harmonic transition-state theory on RPBE//rev-vdW-DF2 run on elementary step HfF4* + H* → HfF3* + HF* on Hf/N-terminated HfN(100) (remark: a lower path, on which other bonds change too, may exist; freeing the products takes more than this barrier; a lower minimum lies just before the saddle; only an estimate, as no saddle converged; a reactant or product has no intact minimum) finished: log10 of the forward rate constant in s⁻¹ (200 °C, per site at unit coverages) = -14.5, log10 of the forward rate constant in s⁻¹ (300 °C, per site at unit coverages) = -9.5, log10 of the forward rate constant in s⁻¹ (400 °C, per site at unit coverages) = -6.0
harmonic transition-state theory on r2SCAN+rVV10//rev-vdW-DF2 run on CH3OH(a) → CH2OH(a) + H(a) on the Ru(0001) surface with a preadsorbed oxygen density of 11.8 atoms/nm², surface cell area 1.02 nm² (remark: the same calculation in rev-vdW-DF2 missed its lab check on clean surfaces' barriers; the barrier may be too high, as the path starts above the reactants' lowest state) finished: log10 of the forward rate constant in s⁻¹ (200 °C) = 0.0, log10 of the forward rate constant in s⁻¹ (300 °C) = 2.3, log10 of the forward rate constant in s⁻¹ (400 °C) = 3.9, log10 of the backward rate constant in s⁻¹ (300 °C, per site at unit coverages) = 8.0, log10 of the reaction probability per collision from the gas (300 °C, if the layer doesn't block it) = -6.4
harmonic transition-state theory on RPBE//rev-vdW-DF2 run on reaction IrO(EtCp)* → Ir(EtCp)* + O* on Ir(100) (remark: an adsorbate's ring lies on the surface, and has nearly left its metal) finished: log10 of the forward rate constant in s⁻¹ (200 °C) = 4.3, log10 of the forward rate constant in s⁻¹ (300 °C) = 5.8, log10 of the forward rate constant in s⁻¹ (400 °C) = 6.8
harmonic transition-state theory on r2SCAN+rVV10//rev-vdW-DF2 run on the reaction SiH4* → SiH3* + H* on Mo(321) precovered with 7.2 Cl per nm², 1.11 nm² cell (remark: the same calculation in rev-vdW-DF2 missed its lab check on clean surfaces' barriers; an adsorbed state may be short-lived; it may split as it lands) finished: log10 of the forward rate constant in s⁻¹ (200 °C) = 13.0, log10 of the forward rate constant in s⁻¹ (300 °C) = 13.1, log10 of the forward rate constant in s⁻¹ (400 °C) = 13.1
harmonic transition-state theory on rev-vdW-DF2 run on CH3F* dissociation to CH3* + F* at the (111) surface of platinum (remark: this method missed its lab check on barriers) finished: log10 of the forward rate constant in s⁻¹ (200 °C) = -5.7, log10 of the forward rate constant in s⁻¹ (300 °C) = -2.6, log10 of the forward rate constant in s⁻¹ (400 °C) = -0.4, log10 of the backward rate constant in s⁻¹ (300 °C, per site at unit coverages) = -1.6, log10 of the reaction probability per collision from the gas (300 °C) = -15.1
harmonic transition-state theory on RPBE//rev-vdW-DF2 run on SiHF3* dissociation to SiF3* + H* at the (100) surface of rhodium (remark: it probably has a faster way to split; no saddle was found on the path; the reactant is unbound in this method, so this means little) finished: log10 of the forward rate constant in s⁻¹ (200 °C) = 13.0, log10 of the forward rate constant in s⁻¹ (300 °C) = 13.1, log10 of the forward rate constant in s⁻¹ (400 °C) = 13.1
harmonic transition-state theory on rev-vdW-DF2 run on the reaction CF2C(O)CHC(CF)O* → CC(O)CHC(CF2)O* + F* on Al/Cu-terminated θ-CuAl2(101) (remark: this method missed its lab check on barriers) finished: log10 of the forward rate constant in s⁻¹ (200 °C) = 11.1, log10 of the forward rate constant in s⁻¹ (300 °C) = 11.3, log10 of the forward rate constant in s⁻¹ (400 °C) = 11.5, log10 of the backward rate constant in s⁻¹ (300 °C, per site at unit coverages) = -9.0
harmonic transition-state theory on RPBE//rev-vdW-DF2 run on reaction Ru(Me-amd)2(CO)2* → Ru(Me-amd)2(CO)* + CO* on Al-terminated RuAl(100) precovered with 4.3 C2H5 per nm², 1.61 nm² cell, Me-amd: N,N'-dimethylacetamidinate (remark: may be too fast, as any rise to the separated fragments isn't counted; the reactant is unbound in this method, so this means little) finished: log10 of the forward rate constant in s⁻¹ (200 °C) = -41.4, log10 of the forward rate constant in s⁻¹ (300 °C) = -32.8, log10 of the forward rate constant in s⁻¹ (400 °C) = -26.8
harmonic transition-state theory on rev-vdW-DF2 run on decomposition of Al(CH3)2Cl* to Al(CH3)Cl* + CH3* on F-covered Al/Ir-terminated IrAl(110) at 9.8 F/nm², surface cell area 1.02 nm² (remark: this method missed its lab check on clean surfaces' barriers; the surface itself rearranges; the layer rearranges into a higher form than its reference, and a lower one may exist; an adsorbed state may be short-lived; it may split as it lands; the layer has a lower arrangement that the search missed; the barrier may be too high, as the path starts above the reactants' lowest state; the saddle has no imaginary mode on a rigid slab; the search may have missed a lower arrangement of the layer; may include a further rebuilding of the surface; an earlier saddle may be higher; may be too fast, as any rise to the separated fragments isn't counted; further bonds break past the saddle) finished: log10 of the forward rate constant in s⁻¹ (200 °C) = 8.2, log10 of the forward rate constant in s⁻¹ (300 °C) = 9.0, log10 of the forward rate constant in s⁻¹ (400 °C) = 9.6
harmonic transition-state theory on RPBE//rev-vdW-DF2 run on the reaction Ni(dmap)* → Ni(CH3N(CH3)CH2C(CH3)O)* + H* on Al-terminated NiAl(100), dmap: 1-dimethylamino-2-propoxide (remark: the barrier may be too low, as DFT didn't follow the whole path) finished: log10 of the forward rate constant in s⁻¹ (200 °C) = 0.8, log10 of the forward rate constant in s⁻¹ (300 °C) = 3.1, log10 of the forward rate constant in s⁻¹ (400 °C) = 4.8, log10 of the backward rate constant in s⁻¹ (300 °C, per site at unit coverages) = 4.4
harmonic transition-state theory on optB88-vdW//rev-vdW-DF2 run on reaction ScCp2Cl* → ScCp2* + Cl* on Al/Sc-terminated Al3Sc(111) precovered with 6.9 CH3 per nm², surface cell area 2.03 nm² (remark: the same calculation in rev-vdW-DF2 missed its lab check on clean surfaces' barriers; may be too fast, as any rise to the separated fragments isn't counted) finished: log10 of the forward rate constant in s⁻¹ (200 °C) = 0.8, log10 of the forward rate constant in s⁻¹ (300 °C) = 2.8, log10 of the forward rate constant in s⁻¹ (400 °C) = 4.3, log10 of the reaction probability per collision from the gas (300 °C, if the layer doesn't block it) = -6.8
harmonic transition-state theory on rev-vdW-DF2 run on Zn(C2H5)2Cl* dissociation to Zn(C2H5)2* + Cl* at the (110) surface of tungsten (remark: this method missed its lab check on barriers; a bond is so stretched that an adsorbate may be little more than its pieces; no saddle, as the path falls straight to the products) finished: log10 of the forward rate constant in s⁻¹ (200 °C) = 12.8, log10 of the forward rate constant in s⁻¹ (300 °C) = 12.7, log10 of the forward rate constant in s⁻¹ (400 °C) = 12.7
harmonic transition-state theory on RPBE//rev-vdW-DF2 run on surface dissociation step CoH(PF3)2* + * → Co(PF3)2* + H* on Co/Si-terminated CoSi2(110) finished: log10 of the forward rate constant in s⁻¹ (200 °C) = 9.8, log10 of the forward rate constant in s⁻¹ (300 °C) = 10.4, log10 of the forward rate constant in s⁻¹ (400 °C) = 10.9, log10 of the backward rate constant in s⁻¹ (300 °C, per site at unit coverages) = 11.3
harmonic transition-state theory on RPBE//rev-vdW-DF2 run on the reaction AlClF* → AlF* + Cl* on Al-terminated Ni2Al3(10-11) finished: log10 of the forward rate constant in s⁻¹ (200 °C) = 9.5, log10 of the forward rate constant in s⁻¹ (300 °C) = 10.1, log10 of the forward rate constant in s⁻¹ (400 °C) = 10.5, log10 of the backward rate constant in s⁻¹ (300 °C, per site at unit coverages) = 5.4
harmonic transition-state theory on rev-vdW-DF2 run on reaction Hf(CH3)2Cp2* → Hf(CH3)2(Cp)* + (Cp)* on Si-terminated HfSi(210) (axes b < c < a) (remark: this method missed its lab check on barriers; DFT didn't follow the whole path) finished: log10 of the forward rate constant in s⁻¹ (200 °C) = -0.2, log10 of the forward rate constant in s⁻¹ (300 °C) = 1.9, log10 of the forward rate constant in s⁻¹ (400 °C) = 3.4, log10 of the backward rate constant in s⁻¹ (300 °C, per site at unit coverages) = -8.4, log10 of the reaction probability per collision from the gas (300 °C) = -5.4
harmonic transition-state theory on r2SCAN+rVV10//rev-vdW-DF2 run on CO2(ads) → CO(ads) + O(ads) on Si-terminated Mo3Si(110) at a CO precoverage of 3.0 nm⁻², surface cell area 1.35 nm² (remark: the same calculation in rev-vdW-DF2 missed its lab check on clean surfaces' barriers) finished: log10 of the forward rate constant in s⁻¹ (200 °C) = 8.1, log10 of the forward rate constant in s⁻¹ (300 °C) = 9.1, log10 of the forward rate constant in s⁻¹ (400 °C) = 9.9, log10 of the backward rate constant in s⁻¹ (300 °C, per site at unit coverages) = -1.3
harmonic transition-state theory on r2SCAN+rVV10//rev-vdW-DF2 run on CH3CH(CH)NC(CH3)NCH(CH2)CH3* + O* → CH3CH(CH)NC(CH3)NCH(CH)CH3* + OH* on Co(0001) (remark: the same calculation in rev-vdW-DF2 missed its lab check on barriers; its magnetic state may differ from rev-vdW-DF2's; the barrier may be far too high, as the path may not begin at the reactant's lowest pose) finished: log10 of the forward rate constant in s⁻¹ (200 °C, per site at unit coverages) = 1.9, log10 of the forward rate constant in s⁻¹ (300 °C, per site at unit coverages) = 3.9, log10 of the forward rate constant in s⁻¹ (400 °C, per site at unit coverages) = 5.4, log10 of the backward rate constant in s⁻¹ (300 °C, per site at unit coverages) = 0.6
harmonic transition-state theory on RPBE//rev-vdW-DF2 run on reaction H2* + Cl* → HCl* + H* on Al/Cu-terminated η2-CuAl(001) (axes b < c < a) finished: log10 of the forward rate constant in s⁻¹ (200 °C, per site at unit coverages) = -7.9, log10 of the forward rate constant in s⁻¹ (300 °C, per site at unit coverages) = -4.6, log10 of the forward rate constant in s⁻¹ (400 °C, per site at unit coverages) = -2.3, log10 of the backward rate constant in s⁻¹ (300 °C, per site at unit coverages) = 9.5
harmonic transition-state theory on r2SCAN+rVV10//rev-vdW-DF2 run on the reaction MoF5* + SiI3* → MoF4* + SiFI3* on Mo/Si-terminated tetragonal MoSi2(110) (remark: the same calculation in rev-vdW-DF2 missed its lab check on barriers; only an estimate, as no saddle converged; further bonds break past the saddle) finished: log10 of the forward rate constant in s⁻¹ (200 °C, per site at unit coverages) = 5.0, log10 of the forward rate constant in s⁻¹ (300 °C, per site at unit coverages) = 6.5, log10 of the forward rate constant in s⁻¹ (400 °C, per site at unit coverages) = 7.5, log10 of the backward rate constant in s⁻¹ (300 °C, per site at unit coverages) = -1.8
harmonic transition-state theory on optB88-vdW//rev-vdW-DF2 run on reaction Si2Cl6* → 2 SiCl3* on Ni/Si-terminated NiSi(111) precovered with 7.8 Ni per nm², surface cell area 1.16 nm² (remark: the same calculation in rev-vdW-DF2 missed its lab check on clean surfaces' barriers; an adsorbed state may be short-lived; the path may rise further; only an estimate, as no saddle converged; may be too fast, as any rise to the separated fragments isn't counted) finished: log10 of the forward rate constant in s⁻¹ (200 °C) = 12.5, log10 of the forward rate constant in s⁻¹ (300 °C) = 12.4, log10 of the forward rate constant in s⁻¹ (400 °C) = 12.4
harmonic transition-state theory on optB88-vdW//rev-vdW-DF2 run on SiF2N(CH3)2(ads) → SiFN(CH3)2(ads) + F(ads) on C54-TiSi2(131) (Si/Ti termination, a < b < c) (remark: the same calculation in rev-vdW-DF2 missed its lab check on barriers) finished: log10 of the forward rate constant in s⁻¹ (200 °C) = 12.3, log10 of the forward rate constant in s⁻¹ (300 °C) = 12.4, log10 of the forward rate constant in s⁻¹ (400 °C) = 12.5, log10 of the backward rate constant in s⁻¹ (300 °C, per site at unit coverages) = 7.9
harmonic transition-state theory on rev-vdW-DF2 run on the reaction Al(N(CH3)2)3I* → Al(N(CH3)2)2I* + N(CH3)2* on Al-terminated D023-ZrAl3(110) (remark: this method missed its lab check on barriers) finished: log10 of the forward rate constant in s⁻¹ (200 °C) = 8.7, log10 of the forward rate constant in s⁻¹ (300 °C) = 9.2, log10 of the forward rate constant in s⁻¹ (400 °C) = 9.6, log10 of the backward rate constant in s⁻¹ (300 °C, per site at unit coverages) = -1.9